{"compound": "O-site F in amorphous Ga-Zn mixed oxide ([Ga]:[Zn] = 1:2)", "system": "averaged over 5 sites where the replaced O was coordinated by 1 Ga and 3 Zn", "method": "HSE06", "remark": "a learned potential made the glass; not checked against measurements; some of its traps are shallow in r2SCAN, and may ionise in a larger cell", "E_CBM - E(+1/-1) [eV]": -0.15}
{"compound": "Si", "system": "Bi_{Si}–Zn_{Si}, charge 0, spin 1/2, about Cs symmetry, nucleus: Si with 3 Si at 2.33 to 2.34 Å and 1 Zn at 2.44 Å, with the most spin", "method": "DD-PBE0 on HSE06 geometries", "remark": "probably depends on the cell's size; the isotropic part lacks core polarization", "isotropic part of the ²⁹Si hyperfine tensor [MHz]": -52.7, "anisotropic ²⁹Si hyperfine constant b (A∥ = a + 2b) [MHz]": -25.9}
{"compound": "Br-substituted 2H-MoS₂ (P63/mmc, 1.56% of S replaced, N_Br = 5.8×10²⁰ cm⁻³)", "system": "layered bulk, q = 0 dopants in a periodic supercell, cell fixed at the host r2SCAN+rVV10 lattice, dopant site m, spin-orbit coupling not included", "method": "r²SCAN on r²SCAN+rVV10 geometries", "remark": "not checked against measurements; another form is close in energy, and other methods may prefer it", "height of the K conduction valley above the conduction band minimum, undoped host [eV]": 0.064, "doping-induced change in the K conduction-valley energy relative to the CBM [eV]": 0.030}
{"compound": "the reaction Rh(EtCp)(cod)* + O* → Rh(cyclo[C(CHCH3)CHCHCHCH])(cod)* + OH* on Rh(211)", "system": "cod: 1,5-cyclooctadiene", "method": "harmonic transition-state theory on rev-vdW-DF2", "remark": "this method missed its lab check on barriers; a bond is so stretched that an adsorbate may be little more than its pieces; an adsorbate's ring lies on the surface, and has nearly left its metal; the barrier may be far too high, as the path may not begin at the reactant's lowest pose", "300 °C reverse rate constant per site at unit coverages, log10(k/s⁻¹)": -10.0}
{"compound": "argutite (GeO₂)", "system": "Cr_{Ge} center, charge -1, spin 3/2, about D2h symmetry, nucleus: O with 2 Ge at 1.84 Å and 1 Cr at 1.96 Å, 1.96 Å from the atom with the most spin, mean of 2 alike", "method": "HSE06", "¹⁷O A-tensor eigenvalue of smallest magnitude [MHz]": 2.93, "¹⁷O HFC principal value Aii (second largest in magnitude) [MHz]": 5.47, "¹⁷O A-tensor eigenvalue of largest magnitude [MHz]": 5.64, "core contribution to the ¹⁷O Fermi contact term [MHz]": 0.05}
{"compound": "wurtzite AlN", "space_group": "P63mc", "system": "Ca on Al's site, charge +1, spin 1, about Cs symmetry, nucleus: Al with 4 N at 1.86 to 1.91 Å, 1.91 Å from the atom with the most spin, mean of 2 alike", "method": "HSE06", "remark": "the isotropic part lacks core polarization", "²⁷Al Fermi contact coupling A_iso [MHz]": -12.6, "²⁷Al dipolar hyperfine coupling b (A∥ = a_iso + 2b) [MHz]": 0.48}
{"compound": "NH₂/NH-terminated β-Si₃N₄(0001) (6.0 and 6.0 nm⁻², respectively)", "system": "reaction N-H* + SiH2(NMe2)2 → N-SiH2(NMe2)* + HNMe2 (first ligand exchange), 1.50 nm² surface cell", "method": "HSE06-D3(BJ)//r²SCAN+rVV10 with a ωB97M-V cluster correction", "remark": "r2SCAN+rVV10 missed its lab check on barriers; a higher saddle may lie on the way", "transition-state energy above the adsorbed reactants [eV]": 1.32, "transition-state energy relative to the separated reactants [eV]": 0.73, "E(TS) − E(adsorbed products) [eV]": 1.44, "overall Ea (max. rise from any state to a later state, incl. desorption) [eV]": 1.32}
{"compound": "hydroxyl-covered m-ZrO₂(-111) with terminal OH at 2.3/nm², bridging OH at 2.3/nm² and H₂O at 2.3/nm²", "system": "Si atom (in SiH3; bonded to 3 H, and to O of the surface) of the adsorbed product of the step O-H* + SiH3(NiPr2) → O-SiH3* + HNiPr2, adsorbate coverage of 0.75 per nm²", "method": "r²SCAN on r²SCAN+rVV10 geometries", "remark": "the product may have lower forms", "net Bader charge of the silicon atom in the ground state [e]": 2.79, "Bader charge on core-ionised Si, counting the hole's positive charge [e]": 2.22, "number of electrons gained by the adsorbate on core-hole formation from Bader analysis, which overestimates the charge transfer": 0.35}